Calculated properties

According to PBE, VFeB₂ in No. 38 has a formation enthalpy of -0.6 eV/atom.